| formula | space group | case | functional | remark | result |
|---|---|---|---|---|---|
| Y$_2$Si$_2$O$_7$ glass | - | reaction Si-O + H2O → Si-OH + H-O of one molecule with one Si-O bond, at one 1.64 Å bond picked as typical, with the attacked Si bonded to 4 O, and the leaving O to 1 Si and 2 Y at angles of 97° and 124° to the bond, before the molecule comes | r2SCAN+rVV10 | a learned potential made the glass | net atomic charge on the attacked Si (Bader) 3.22 e; Bader charge on the leaving O atom -1.54 e |
| silicon-doped Hf$_{0.5}$Zr$_{0.5}$O$_2$, monoclinic P21/c polymorph, 6.25% cation-site doping | - | clamped to the polar phase's (001) plane at -3% biaxial strain, in its own lowest orientation, one quasi-random Hf15Zr15Si2O64 cell | HSE06 on r2SCAN+rVV10 geometries | not checked against measurements; the monoclinic phase is strongly distorted | computed band gap (counting any defect levels) 5.78 eV |
| Mo | Im-3m | - | PBEsol | not checked against measurements | total Fermi surface area, summed over both spins 52.1 Å⁻²; ⟨v$_F$⟩ 9.34 ×10⁵ m/s; Fermi-level DOS per atom 0.583 states/(eV atom) |
| zinc blende GaN with Sr on 25% of the cation sites and Sn on 25% of the cation sites | - | stress-free, one quasi-random Ga24Sr12Sn12N48 cell | r2SCAN+rVV10 | - | effective coordination number (ECN) of Ga 3.7; average length of bonds to Ga 1.966 Å; effective coordination number (ECN) of Sn 3.9; average length of bonds to Sn 2.081 Å; effective coordination number (ECN) of Sr 4.0; average length of bonds to Sr 2.429 Å |
| a-In-Ga-O (cation ratio In:Ga = 2:1) | - | In atom (bonded to 5 O; to 6 O without the defect; 2.65 Å from the defect) at an O vacancy (charge +2; the missing O was bonded to 3 In and 1 Ga; nearest metals Ga at 2.1 Å, In at 2.4 Å, In at 2.6 Å, Ga at 3.2 Å and In at 3.3 Å) | r2SCAN | such values missed their lab check, which had only other elements; a learned potential made the glass; the sign means little, as η is near 1 | ¹¹⁵In C_Q -189 MHz; EFG asymmetry parameter η 0.90 |
| dissociation of adsorbed SiBr$_3$CH$_3$ into adsorbed SiBr$_3$ and CH$_3$ on the Si-terminated (112) surface of tetragonal MoSi$_2$ | - | - | harmonic transition-state theory on RPBE//rev-vdW-DF2 | - | common logarithm of the rate constant of the back reaction in s⁻¹ per site, at 300 °C and unit coverages -10.6; log10 of the reactive sticking coefficient at 300 °C -20.3 |
| self-diffusion in the iridium crystal lattice | - | - | rev-vdW-DF2 | the same calculation in r2SCAN missed its lab check | iridium vacancy formation energy 1.79 eV; formation energy E$_f$ of the Ir self-interstitial defect 9.09 eV |
| gas-phase reaction V(OEt)4 + NH3 → V(NH2)(OEt)3 + EtOH | - | - | ωB97M(2)//PBE0-D3(BJ) | not checked against measurements; the barrier from the reactants' complex may be much higher | enthalpy of activation, ΔH‡, at T = 298 K for a single step, with separated reactants as the zero of enthalpy 53.5 kJ/mol |
| Mo_5 cluster on the bare TiN(111) surface with Ti as the outermost layer | - | unreacted with the surface | PBEsol | the same calculation in r2SCAN+rVV10 missed its lab check; includes a change of the slab's own moment; the slab's magnetism may be an artefact | energy of the heaped or upright form less the flat-lying form 1.27 eV |
| borophosphosilicate glass with a 3:2:14 molar ratio of boron to phosphorus to silicon (model composition Si$_{28}$B$_6$P$_4$O$_{75}$) | - | one He atom, at one cell's bottleneck, in a ring of 5 Si, 1 B, 1 P and 7 O atoms, centred 2.23 Å from the nearest atom of the undisturbed glass, closest contact He to B 2.41 Å | transition-state theory on r2SCAN+rVV10 | not checked against measurements; the glass is a bond-switching model; uncertain by an order of magnitude or more; a real film may be far more permeable | log10(P in mol/m/s/Pa) for the given cell, dilute-gas regime, 25 °C -15.8; log10(P in mol/m/s/Pa) for the given cell, dilute-gas regime, 200 °C -14.7; log10(P in mol/m/s/Pa) for the given cell, dilute-gas regime, 400 °C -14.2; log10(P in mol/m/s/Pa) for the given cell, dilute-gas regime, 900 °C -13.6 |
| baddeleyite-type hafnia | - | O$_{i}$-H$_{i}$ associate, charge 0, spin 1/2, about C1 symmetry, nucleus: Hf with 8 O at 2.09 to 2.38 Å, 2.19 Å from the atom with the most spin | DD-PBE0 on HSE06 geometries | this charge is never the stable one; the isotropic part lacks core polarization | isotropic hyperfine coupling constant of ¹⁷⁷Hf -14.9 MHz; ¹⁷⁷Hf dipolar HFC A$_{dip}$ (A∥ = A$_{iso}$ + 2A_dip) -0.60 MHz |
| gas-phase reaction In(OEt) → In(OH) + C2H4 | - | - | PBE0-D3(BJ) | not checked against measurements | single-step barrier height in enthalpy at 298 K 249.9 kJ/mol; entropy change from reactants to transition state at 298 K and 1 bar, one step 3 J/(mol K) |